Simulation summary

Na2SiAs2 [No. 72] by r²SCAN => effective mass of electrons 0.71 m_e